Computed values

r2SCAN gives In₅AlN₂Sb₄ [Pm] a N–neighbour distance averaged over the 4 closest atoms of 2.267 Å.